First-principles data

We ran optB88-vdW on AuZnGe(110) (F-43m, No. 216) (d_slab = 8.6 Å) (remark: doubtful) and found that its DOS near E_F (about ±0.2 eV) is 0.420 states/eV per atom. We ran HSE06 on SrCo4Ge6(001) (I-42m, No. 121) (d_slab = 4.3 Å) (remark: doubtful: it includes the strain energy of another functional's geometry) and found that its surface energy is 1.48 J/m².